Calculated properties

[DFT (r2SCAN)] Y2Pt3AuAl4 (P-4m2), neutral Au_i, 30-atom cell: density of states within about 0.4 eV of the Fermi level = 0.468 states/eV per atom
[hybrid DFT (HSE06)] TiS (P63/mmc), B substituting for S, 1 in 18: density of states within about 0.4 eV of the Fermi level = 0.351 states/eV per atom
[DFT (r2SCAN)] lanthanum iron oxide (LaFeO3) (Pnma), S_O (5-fold site), 1 in 24: density of states within about 0.4 eV of the Fermi level = 0.249 states/eV per atom, spin polarisation near the Fermi level = -70.75 %, largest spin moment on one atom = 3.887 μB
[HSEsol] tetragonal VIr, Mo_Ir, 1 in 16: density of states within about 0.4 eV of the Fermi level = 0.527 states/eV per atom
[DFT (PBEsol)] Mn2Ge (P6_3/mmc), Ni_Ge, 1 in 12: density of states within about 0.4 eV of the Fermi level = 1.026 states/eV per atom, spin polarisation near the Fermi level = -4.47 %, net spin moment of the cell = 46.48 μB, largest spin moment on one atom = 2.128 μB
[DFT (r2SCAN)] ScPdGa (P-6m2): density of states within about 0.4 eV of the Fermi level = 0.575 states/eV per atom
[hybrid DFT (HSE06)] ditantalum carbide (Ta2C) (Pnma): density of states within about 0.4 eV of the Fermi level = 0.171 states/eV per atom, shear modulus (Hill average) = 171.3 GPa, Young's modulus (Hill average) = 427.2 GPa, Poisson's ratio (Hill average) = 0.247, longitudinal speed of sound in a polycrystal = 5.811 km/s, transverse speed of sound in a polycrystal = 3.368 km/s
[hybrid DFT (HSE06)] Y8CTe3S3 (R-3m), Se_S, 1 in 6: density of states within about 0.4 eV of the Fermi level = 0.371 states/eV per atom